Calculated properties

r2SCAN+D3(BJ) gives TaW2ZrSe5S3 (No. 6) a formation energy per atom of -0.9 eV/atom. r2SCAN meta-GGA predicts that MgHg3Zn4S8 (R3m) has a formation energy per atom of -0.7 eV/atom. DFT (PBE) predicts that Mg6P3BrCl2 (No. 155) has a formation energy per atom of -0.8 eV/atom. r2SCAN+D3(BJ)-ATM gives Ag3AuAs4O12 (No. 5) (remark: doubtful: it includes the strain energy of another functional's geometry) a formation energy per atom of -0.9 eV/atom.